Calculated properties

[WC] CsCu2Br3 in Cmcm, in the unit cell of CsCu2Cl3 (remark: doubtful: it relaxed to a cell whose proportions differ from the given one's by over 8%): hole effective mass (harmonic mean over directions) = 1.145 m_e
[DFT-PBE] AlScO3 in P3m1 (remark: doubtful): hole effective mass (harmonic mean over directions) = 6.752 m_e
[DFT-PBEsol] ZrSnS4 in I-4 (remark: doubtful): hole effective mass (harmonic mean over directions) = 1.016 m_e
[DFT (LDA)] InGa5P3As3 in P3m1, under 3 GPa pressure: hole effective mass (harmonic mean over directions) = 0.105 m_e
[mBJ] ordered In0.5GaAl0.5O3 in R3: hole effective mass (harmonic mean over directions) = 2.157 m_e
[RPBE+D3] InAlN2 in P3m1: hole effective mass (harmonic mean over directions) = 0.441 m_e
[WC] As2Te3, sheet, +2.4% biaxial strain in its plane: hole effective mass (harmonic mean over directions) = 0.371 m_e
[mBJ] Pb2P2S7 in C2, uniaxial strain ε = -1% along [001]: hole effective mass (harmonic mean over directions) = 1.169 m_e
[GFN1-xTB (tight binding)] ordered WS0.75Se1.25 in P3m1, uniaxial strain ε = +1.5% along [0001] (remark: doubtful): hole effective mass (harmonic mean over directions) = 0.814 m_e
[LDA+SOC] ordered Hf0.5Ti0.5S2 in P3m1 (remark: doubtful: the gap is so narrow that the bands may be inverted): hole effective mass (harmonic mean over directions) = 0.199 m_e
[DFT-PBE] CaMgTi2O6 in I-42m: hole effective mass (harmonic mean over directions) = 0.900 m_e
[DFT-PBEsol] orthorhombic κ-gallium oxide (remark: doubtful): hole effective mass (harmonic mean over directions) = 1.034 m_e
[revTPSS] 15R-silicon carbide, ε_biax = +1.2% in the (0001) plane: hole effective mass (harmonic mean over directions) = 0.522 m_e, strain energy per atom = 5.226 meV/atom, average of the two in-plane principal stresses (tension taken as positive) = 6.860 GPa [experimental value: unstrained SiC (4H, P63mc): hole mass = 1 m_e (density-of-states)]
[GLLB-SC] ordered In0.25Ga0.75Se0.75S0.25 in P3m1: hole effective mass (harmonic mean over directions) = 0.366 m_e
[GLLB-SC] Ge3Si3N8 in P-6 (remark: doubtful): hole effective mass (harmonic mean over directions) = 9.058 m_e
[DFT-PBE] Li2NiZrO4 in C2/m, -2.4% uniaxial strain along [010]: hole effective mass (harmonic mean over directions) = 1.422 m_e, highest spin magnetic moment among all atomic sites = 1.513 μB, strain energy per atom = 4.986 meV/atom, uniaxial stress (tension positive) = -6.418 GPa
[DFT-PBE] InGaO3 in Cm, uniaxial strain ε = +1% along [010]: hole effective mass (harmonic mean over directions) = 1.991 m_e
[DFT-PBEsol] ordered Ba0.5Sr0.5Hf0.5Zr0.5O3 in P4/nmm, strained +4.5% in shear between [001] and [110] (remark: doubtful): hole effective mass (harmonic mean over directions) = 1.229 m_e
[BLYP+D3] CaCu2O4 in I41/a, -4.5% equibiaxial strain in (001), other strain components zero (remark: doubtful): hole effective mass (harmonic mean over directions) = 3.354 m_e
[DFT-PBEsol] Sr3CaSe4 in Cmmm: hole effective mass (harmonic mean over directions) = 0.406 m_e
[DFT (LDA)] MgLaLuO4 in I4mm (remark: doubtful): hole effective mass (harmonic mean over directions) = 2.329 m_e
[DFT (LDA)] MnPbS2 in C2/m: hole effective mass (harmonic mean over directions) = 0.312 m_e, highest spin magnetic moment among all atomic sites = 4.389 μB
[DFT-r2SCAN] Ge9Si in R3m: hole effective mass (harmonic mean over directions) = 0.072 m_e
[SCAN] ordered Hg0.5Zn0.5S in Cm: hole effective mass (harmonic mean over directions) = 0.290 m_e
[DFT-PBE] Pb2Cd3S4Se in Imm2, in the unit cell of Pb2Zn3S4Se: hole effective mass (harmonic mean over directions) = 0.775 m_e
[WC] PbSb2O6-type nickel antimonate (remark: doubtful): hole effective mass (harmonic mean over directions) = 3.885 m_e
[DFT-PBEsol] BeSiCO in Amm2: hole effective mass (harmonic mean over directions) = 0.826 m_e, configurational energy (I212121 ordering taken as zero) = 81.41 meV/atom
[DFT-PBEsol] SnC2O6 in C2: hole effective mass (harmonic mean over directions) = 2.071 m_e
[DFT-r2SCAN] Sn2SiGeO8 in Immm, +1% biaxial strain in the (001) plane: hole effective mass (harmonic mean over directions) = 1.435 m_e
[DFT-PBEsol] ordered Ge0.25Si0.75O2 in C2/m, ε_biax = -0.75% in the (100) plane: hole effective mass (harmonic mean over directions) = 1.264 m_e, strain energy per atom = 1.676 meV/atom, average of the two in-plane principal stresses (tension taken as positive) = -3.929 GPa
[revPBE] ordered Ba0.5Sr0.5TiO3 in P4/mmm, ε_biax = +1.2% in the (100) plane (remark: doubtful): hole effective mass (harmonic mean over directions) = 1.216 m_e
[SCAN] BiSbTe3 in Pmc21: hole effective mass (harmonic mean over directions) = 0.212 m_e [experimental value: BiSbTe3 (R-3m): hole mass = 0.14 m_e (single crystal, cyclotron mass, field normal to sample surface, p-type metallic sample, Shubnikov-de Haas oscillations)]